At the binary-encounter-Bethe (BEB) theory on G0W0 levels//ωB97X-D3(BJ) level, gaseous OSiMe3 (name: trimethylsiloxyl radical) (remark: this method missed its lab check) shows a peak total electron-impact ionization cross section of 14.0 Å².
At the HSE06 on r2SCAN+rVV10 geometries level, a (111) superlattice of perovskite BaTiO3 and CaTiO3 (2 and 2 cation planes in turn, stress-free) (remark: not checked against measurements) shows an energy relative to 0.5 perovskite BaTiO3 + 0.5 perovskite CaTiO3 of 163.9 meV per formula unit.
At the r2SCAN meta-GGA level, an In atom (bonded to 4 O; to 5 O without the defect; 2.18 Å from the defect) at an O vacancy (charge 0; the missing O was bonded to 3 In and 1 Ga; nearest metals Ga at 1.5 Å, In at 2.2 Å, In at 2.2 Å, In at 2.8 Å and In at 3.6 Å) in amorphous phase of In-Ga-Zn-O with 10:1:1 cation stoichiometry (remark: not checked against measurements; a learned potential made the glass; the structure isn't a minimum in HSE06; includes a lasting rearrangement of the glass; with the core hole its sign may differ) shows an initial-state In 1s binding-energy shift (relative to its element's mean in the defect-free film) of 0.14 eV and an initial-state In 1s binding-energy shift (relative to the same atom without the defect) of -0.09 eV.
According to PBEsol on HSE06 geometries, Nb on Hf's site next to interstitial F in monoclinic HfO2 [P21/c] (charge -1, spin 1/2, about C1 symmetry, nucleus: Hf with 7 O at 2.04 to 2.26 Å, 3.44 Å from the atom with the most spin) (remark: hardly checked against measurements for such a metal; the isotropic part lacks core polarization) has an isotropic ¹⁷⁷Hf hyperfine coupling a of 15.7 MHz and an axial ¹⁷⁷Hf hyperfine coupling b (A∥ = a + 2b) of -0.43 MHz.
According to PBE0-D3(BJ)/SMD//B3LYP-D4 with no outer waters, the aqueous conversion of [MoO2(C3H2O4)(C3H3O4)(H2O)]⁻ (distorted octahedral, singlet, ligand bound by 3 carboxyl O, protonated at carboxyl O) to [MoO2(C3H2O4)(C3H3O4)]⁻ (octahedral, singlet, ligand bound by 4 carboxyl O, protonated at carboxyl O) (balanced by liquid water; ligand, in any protonation state: malonate) (remark: not checked against measurements) has a standard Gibbs energy change at 25 °C of -2.0 kJ/mol.
According to PBEsol on rescaled r2SCAN geometries, the W_Al + N_i defect complex in aluminium [Fm-3m] (supercell, N_sites = 108) (remark: not checked against measurements; the interaction reaches far, so further shells and periodic images may matter; may not be converged with the k-mesh) has a binding energy (of the most stable configuration found, positive if they attract) of 0.106 eV.
At the harmonic transition-state theory on RPBE//rev-vdW-DF2 level, the reaction SiH2Cl2* → SiH2Cl* + Cl* on Si-terminated MnP-type RhSi(011) (axes b < a < c) precovered with 8.8 Cl per nm² (1.58 nm² cell) shows a log10 of the reaction probability per collision from the gas (300 °C, if the layer doesn't block it) of -31.3.
At the PBEsol (partly with r2SCAN force constants) + T-matrix and Boltzmann transport level, indium-site cobalt in bixbyite diindium trioxide (In site with S6 point symmetry, q = +1, N_unpaired = 1, no scattering by free carriers) (remark: the same calculation in r2SCAN missed its lab check on dopants that give free carriers; the defect's scattering is probably a little low; leaves out scattering by the defect's spin or reorientation; the change in the bonds probably reaches beyond the atoms calculated; sensitive to a small gap between the defect's levels) shows a threshold defect concentration (lowering the lattice thermal conductivity at 300 K by 10%) of 1.7e+20 cm⁻³.
At the RPBE on r2SCAN+rVV10 geometries level, one Sc atom on free-standing pristine monolayer 1T-HfS2 (remark: the same calculation in r2SCAN+rVV10 missed its lab check; may not be converged) shows a binding energy (at its deepest site, against the free atom, positive if bound) of 3.82 eV and an energy relative to the free atom (at the transition state for passing through) of -0.82 eV.
According to ωB97M-V/SMD//B3LYP-D4, the GeF3-NH2 cluster (model of an oxidised germanium nitride surface) at the second transition state of aqueous Ge-N cleavage by H3PO4 (3 further explicit waters, etchant at 1 mol/L, associative path; at this point: Ge-O forms) has a Ge-N Wiberg bond order (bond to the leaving group) of 0.55, an intrinsic atomic orbital charge on the central Ge of 1.87 e, an intrinsic atomic orbital charge on the leaving N of -0.75 e and a Ge-O Wiberg bond order (forming bond) of 0.04.
According to one-shot HSE06 on r2SCAN+rVV10 orbitals and geometries, an unsupported (001) nanosheet comprising 6 cationic layers of m-Hf0.5Zr0.5O2 (P21/c) (alternate Hf and Zr planes, 2×1 cell, no passivation, 2 La for Hf and 1 V_O per 53 Å² of cell area, dopants in the innermost layers) (remark: not checked against measurements) has a solution energy (taking up hexagonal La2O3 and giving off monoclinic HfO2) of 0.417 eV per La.
According to r2SCAN on HSE06 geometries, aluminum-site zirconium paired with nitrogen-site carbon in wurtzite aluminium nitride [P6_3mc] (charge -1, spin 1/2, about Cs symmetry, nucleus: Al with 4 N at 1.84 to 1.90 Å, 3.22 Å from the atom with the most spin, mean of 2 alike) has a quadrupole coupling eQVzz/h of ²⁷Al of -2.76 MHz and a net spin on the atom (in its Voronoi cell) of 0.013 electrons.
According to LC-ωPBE-D3(BJ)/SMD//B3LYP-D4, the aqueous reaction of water with the In2O3 model cluster In(OH)2(H2O)-OIn(OH)2(H2O) that breaks the In–O bond (hydrolysis in pure water, 3 additional explicit water molecules) (remark: this method missed its lab check; the change with temperature is unreliable; the metal has fewer neighbors than in many solids, so may react far more easily than its film; the metal may hold too few waters; ωB97M-V's barriers on metals are below measured ones; forms with a further bridge, which can be much lower, were left out) has a log10 of the Eyring rate per bond in s⁻¹ (80 °C, in pure water) of 8.4 and a log10 of the Eyring rate per bond in s⁻¹ (160 °C, in pure water) of 9.1.
According to r2SCAN+rVV10, the reaction Se-Se + HCl → Se-Cl + H-Se of one molecule with one Se-Se bond in vitreous GeSe2 (at one 2.34 Å bond picked for a low transition state and for a low product, with the attacked Se bonded to 1 Se and 1 Ge, and the leaving Se to 1 Se and 1 Ge at an angle of 101° to the bond) (remark: this method missed its lab check on reaction energies; a learned potential made the glass; the attacked bond doesn't fully break; counted from a lower form of the glass) has a reaction energy (from the free gas and the empty glass, negative if favourable) of 0.16 eV.
At the HSE06 ΔSCF on r2SCAN+rVV10 geometries level, a surface Zn atom (bonded to H and 3 O; 0.9 Å below the adsorbate-free surface's top heavy atom) beside the adsorbed product of the step SiH3* → SiH2* + H* (earlier: SiH3(NiPr2) dissociates at its bond to NiPr2) on bare w-ZnO(10-10) (adsorbed at an areal density of 0.75/nm²) (remark: its lab check passed, but had no case like this; the product may have lower forms) shows a core-level Zn 2p3/2 binding-energy shift (relative to the substrate's own line) of 0.56 eV.
According to HSE06 hybrid DFT, lanthanum-site titanium in hexagonal lanthanum sesquioxide [P-3m1] (charge 0, spin 1/2, about Cs symmetry, nucleus: O with 1 Ti at 2.03 Å and 3 La at 2.45 to 2.51 Å, 2.03 Å from the atom with the most spin) has an isotropic ¹⁷O hyperfine coupling a of 1.61 MHz, an axial ¹⁷O hyperfine coupling b (A∥ = a + 2b) of -4.93 MHz, a quadrupole coupling eQVzz/h of ¹⁷O of -0.88 MHz, a field-gradient asymmetry η of 0.84, a net spin on the atom (in its Voronoi cell) of 0.034 electrons and a net p spin on the atom (in its PAW sphere) of 0.011 electrons.